DFT results

M-HoO₄Ta by r²SCAN (remark: 4f levels left out) -> gap slope with pressure 1.9 meV/GPa, calculated gap slope with log volume -0.31 eV, calculated least direct gap slope with log volume 0.82 eV, hydrostatic bulk modulus 169 GPa
barium rhenium hydride (BaReH₉) in Cmcm by r²SCAN -> elastic constant (C11) 52.7 GPa, elastic constant (C12) 20.3 GPa, elastic constant (C13) 21.9 GPa, elastic constant (C22) 49.6 GPa, elastic constant (C23) 26.3 GPa, elastic constant (C33) 62.8 GPa
Chevrel-phase LaMo₆S₈ by r²SCAN -> shear modulus 45.7 GPa, Young's modulus 117 GPa, Poisson ratio 0.28, density 5.71 g/cm³, hydrostatic bulk modulus 84.6 GPa, universal anisotropy index 0.61
sodium magnesium mercury fluoride (NaMgHg₂F₈) in C2/m by HSE06 -> sizes of the largest moments within atomic spheres (Hg) 0.17 μB